With r2SCAN on HSE06 geometries, we obtain for a complex of substitutional nitrogen on the oxygen site and substitutional tantalum on the hafnium site in monoclinic hafnia (space group #14) (charge -1, spin 1/2, on the O site with 4 Hf at a mean 2.20 Å, about C1 symmetry, nucleus: O with 2 Hf at 2.03 to 2.12 Å and 1 Ta at 2.09 Å, 2.09 Å from the atom with the most spin) (remark: the sign means little, as η is near 1) a quadrupole coupling eQVzz/h of ¹⁷O of -1.27 MHz.